Calculated properties

GeI₂ (Fd3̄m), (111) surface by r2SCAN → ionization potential (IP) 5.87 eV
Mg₂Zr₅O₁₂ (P1̄), (112) surface by r2SCAN → ionization potential (IP) 6.94 eV
BiPO₄ (Pnma), (101) surface by r2SCAN → ionization potential (IP) 6.20 eV
Al2SiO5 (Pbam), (041) surface by r2SCAN → ionization potential (IP) 6.93 eV
FePO₄-II, (112) surface by r2SCAN+U → ionization potential (IP) 8.03 eV
Ba₃Sr₆La₆Al₆Re₄O₃₅ (Immm), (101) surface by r2SCAN → ionization potential (IP) 4.27 eV
Be₄Ni₃Al₅O₁₆ (P1̄), (11̄2) surface by r2SCAN → ionization potential (IP) 6.67 eV
tetragonal scheelite BiVO₄, (101) surface by r2SCAN → ionization potential (IP) 6.29 eV
NbMoO4 (Pca21), (120) surface by r2SCAN+U → ionization potential (IP) 5.40 eV
Mn2SiO4 (R-3), (21-31) surface by r2SCAN → ionization potential (IP) 5.01 eV
Pb₂SbBr (R3̄m), (0001) surface by r2SCAN → ionization potential (IP) 4.65 eV
K₂Na₇Sb₃ (P3̄m1), (101̄1) surface by r2SCAN → ionization potential (IP) 2.31 eV
elpasolite Cs₂NaBiBr₆, (110) surface by r2SCAN → ionization potential (IP) 6.50 eV
Ba2NiIrO6 (R-3m), (10-11) surface by r2SCAN → ionization potential (IP) 3.68 eV
Li₆SbN (Cmme), (201) surface by r2SCAN+rVV10 → ionization potential (IP) 3.34 eV
PrB₂O₄Cl (P1̄), (001) surface by r2SCAN+rVV10 (remark: 4f levels left out) → ionization potential (IP) 8.29 eV